First-principles data

formula & symmetry & case & theory & result \\
\hline
Cr$_4$B$_6$O$_{15}$ & P1 & - & PBE+U & lattice constant a 6.703 Å; lattice constant b 7.298 Å; lattice constant c 7.298 Å \\
tungsten molybdenum rhenium selenide (WMo₂ReSe₈) & Pmm2 & +1% biaxial strain parallel to (010) & PBE+D3(BJ) & lattice constant a 3.284 Å; lattice constant b 12.68 Å; lattice constant c 5.728 Å; density 8.310 g/cm³; mean distance to the nearest neighbour 2.523 Å; shortest distance from W to its first shell of neighbours 2.533 Å \\